Calculated properties

## Pd8In2Ge (space group Immm)
DFT (r2SCAN) results
ε_1 at 633 nm: -9.3
imaginary relative permittivity (2nk) at 633 nm: 17

## Sc-Rh-Zn compound Sc6RhZn2 (space group Immm)
DFT (r2SCAN) results
mean net atomic charge of Sc from Bader analysis: 1.11 e
mean net atomic charge of Rh from Bader analysis: -3.23 e
mean net atomic charge of Zn from Bader analysis: -1.72 e

## ScRuSb (scandium ruthenium antimonide) (space group P-62m)
DFT (r2SCAN) results
per-atom electron population of the occupied Sb(5p) states: 3.6
barycentre of the filled part of the Sb 5p band referenced to the Fermi energy: -3.98 eV

## BaAg2SiTe2S2 (space group C2)
r²SCAN+rVV10 results
m_h* (18° from c): 0.34 m_0
hole effective mass along b: 0.37 m_0
m_h* (18° from a*): 0.48 m_0

## Ta-Nb-Rh compound TaNb12Rh3 (space group Pmmm)
DFT (r2SCAN) results
ω_p: 3.16 eV
RMS Fermi velocity: 2.77 ×10⁵ m/s
ρ_0 × λ: 15.1 ×10⁻¹⁶ Ω m²
smallest principal plasma frequency: 2.47 eV
max. plasma freq.: 3.49 eV
electrical resistivity times electron mean free path (ρ·λ) for transport along the best axis: 12.7 ×10⁻¹⁶ Ω m²

## Tl3Ca2PaS6 (thallium calcium protactinium sulfide) (space group C2/m)
r²SCAN+SOC results
valence-band spin splitting: 0.00 meV
k-linear spin-splitting coefficient of the valence band: 0.00 eV Å
spin splitting of the conduction band: 0.00 meV
spin-splitting coefficient α_CB: 0.00 eV Å

## Mo-Ir-Pt compound MoIrPt (space group Imm2)
DFT (r2SCAN) results
single-crystal elastic constant C11: 605 GPa
single-crystal elastic constant C12: 235 GPa
single-crystal elastic constant C13: 117 GPa
single-crystal elastic constant C22: 499 GPa
single-crystal elastic constant C23: 254 GPa
single-crystal elastic constant C33: 515 GPa

## Hf-Zr-Fe compound HfZrFe2 (space group P4/mmm)
DFT (r2SCAN) results
main component V_zz of the EFG tensor at Hf: 1.56 ×10²¹ V/m²
asymmetry parameter of the electric field gradient at Hf: 0.00
Hf NQCC (absolute value): 127 MHz
highest nuclear quadrupole resonance frequency of hafnium: 27.3 MHz
main component V_zz of the EFG tensor at Zr: 1.84 ×10²¹ V/m²
asymmetry parameter of the electric field gradient at Zr: 0.00